Calculated properties

## FeCo8 intermetallic in I4/mmm, (301) surface plane
RPBE results
ΔE_ads of undissociated CO at the RPBE level: -1.40 eV

## BaAu11Zn intermetallic in C2/m, (001) surface plane
RPBE results
ΔE_ads of undissociated CO at the RPBE level: -0.33 eV

## Fe3Co4 intermetallic in I4/mmm, (110) surface plane
RPBE results
ΔE_ads of undissociated CO at the RPBE level: -1.27 eV